Simulation summary

ScCu [#62] was studied in DFT (r2SCAN), where its resistivity–mean free path product along the worst axis equals 28.3 ×10⁻¹⁶ Ω m².

Within DFT (r2SCAN), VCo2Pt6 [#12] is found to have a resistivity–mean free path product along the worst axis of 15.9 ×10⁻¹⁶ Ω m² and a current spin polarisation P of 4 %.

Ca2MgGe2 [#127] was studied in DFT (r2SCAN), where its resistivity–mean free path product along the worst axis equals 37.7 ×10⁻¹⁶ Ω m² and its current spin polarisation P equals 6 %.

Within DFT (r2SCAN), ScZrPTe [R3m] is found to have a resistivity–mean free path product along the worst axis of 149 ×10⁻¹⁶ Ω m².

CaCuGe3 [#107] was studied in DFT (r2SCAN), where its resistivity–mean free path product along the worst axis equals 62.3 ×10⁻¹⁶ Ω m².

Within DFT (r2SCAN), Ti5InAl4 [#123] is found to have a resistivity–mean free path product along the worst axis of 37.7 ×10⁻¹⁶ Ω m².

Within DFT (r2SCAN), Ca5Cu3 [#123] is found to have a resistivity–mean free path product along the worst axis of 15.4 ×10⁻¹⁶ Ω m².

Within DFT (r2SCAN), UFeGa5 [P4/mmm] is found to have a resistivity–mean free path product along the worst axis of 27.6 ×10⁻¹⁶ Ω m².

Within DFT (r2SCAN), Sr2Au4In2Ga [#139] is found to have a resistivity–mean free path product along the worst axis of 15.7 ×10⁻¹⁶ Ω m².

Within DFT (r2SCAN), Nb5B2P [#140] is found to have a resistivity–mean free path product along the worst axis of 26.1 ×10⁻¹⁶ Ω m².

Ba7In2SbN2 [#65] was studied in r2SCAN+rVV10, where its resistivity–mean free path product along the worst axis equals 479 ×10⁻¹⁶ Ω m² and its current spin polarisation P equals -70 %.

Within DFT (r2SCAN), TmBCO [#47] is found to have a resistivity–mean free path product along the worst axis of 318 ×10⁻¹⁶ Ω m².

YMgSn2 [#123] was studied in DFT (r2SCAN), where its resistivity–mean free path product along the worst axis equals 14.1 ×10⁻¹⁶ Ω m².

Within DFT (r2SCAN), La6HfO12 [#148] is found to have a resistivity–mean free path product along the worst axis of 135 ×10⁻¹⁶ Ω m² and a current spin polarisation P of -100 %.

Within DFT (r2SCAN), LaAu8Zn4 [I4/mmm] is found to have a resistivity–mean free path product along the worst axis of 13.5 ×10⁻¹⁶ Ω m².

Mo2Ni [#139] was studied in DFT (r2SCAN), where its resistivity–mean free path product along the worst axis equals 11.4 ×10⁻¹⁶ Ω m².

Within DFT (r2SCAN), ZrTa3Ru4 [#47] is found to have a resistivity–mean free path product along the worst axis of 14.9 ×10⁻¹⁶ Ω m² and a current spin polarisation P of 7 %.

Within DFT (r2SCAN), Ti5Bi2 [#12] is found to have a resistivity–mean free path product along the worst axis of 36.2 ×10⁻¹⁶ Ω m².

Within DFT (r2SCAN), Na4MgIn3 [#115] is found to have a resistivity–mean free path product along the worst axis of 27.2 ×10⁻¹⁶ Ω m².

Within DFT (r2SCAN), Zr2Pt9Zn [#123] is found to have a resistivity–mean free path product along the worst axis of 21.1 ×10⁻¹⁶ Ω m².

Within DFT (r2SCAN), Mn2AuGa [#123] is found to have a resistivity–mean free path product along the worst axis of 20.4 ×10⁻¹⁶ Ω m².

Within r2SCAN+rVV10, LaZn2Sb2 [P-3m1] is found to have a resistivity–mean free path product along the worst axis of 143 ×10⁻¹⁶ Ω m².

Within DFT (r2SCAN), Sr2Rh3AgSb4 [#115] is found to have a resistivity–mean free path product along the worst axis of 30.5 ×10⁻¹⁶ Ω m².

La2IrCl [#166] was studied in r2SCAN+rVV10, where its resistivity–mean free path product along the worst axis equals 181 ×10⁻¹⁶ Ω m².